Simulation summary

monoclinic HfO₂ in P2₁/c, no. 14, tin–carbon defect pair (Sn_Hf–C_O), charge +2, on the O site with 3 Hf at 2.04 to 2.14 Å, atom: C with 3 O at 1.40 to 1.45 Å, 1 Sn at 2.09 Å and 1 Hf at 2.72 Å, part of the defect by r2SCAN ΔSCF (remark: such values missed their lab check) => C 1s core-level binding energy shift relative to interstitial C in charge state +4 -3.68 eV, initial-state term of ΔEB(C 1s) (reference: interstitial C, defect charge +4) -3.05 eV, final-state relaxation contribution to the C 1s BE shift (reference: C interstitial at charge +4) -0.63 eV